Calculated properties

Formula  System  Method  Remark  Energy of the crystal that it was cut from relative to the bulk monoclinic (P21/c) phase [meV per cation]
a free-standing (101) film of 6 cation layers cut from polar orthorhombic (Pca21) HfO2  polar axis c, bare  one-shot HSE06 on r2SCAN+rVV10 orbitals and geometries  not checked against measurements  71.9